First-principles data

crystal, symmetry, case, functional, separation of the hafnium–oxygen neighbours most extended by the load when biaxially strained by 5% [angstrom], separation of the hafnium–oxygen neighbours most extended by the load when biaxially strained by 5.2% [angstrom], separation of the hafnium–oxygen neighbours most extended by the load when biaxially strained by 5.5% [angstrom], separation of the hafnium–oxygen neighbours most extended by the load when biaxially strained by 6% [angstrom]
HfO2 (hafnium oxide), "P21/c, monoclinic", "baddeleyite form with β = 100° and a < b < c, stretched by the same strain in all directions in the (100) plane, thickness unconstrained", r2SCAN, 2.509, 2.558, 3.885, 4.018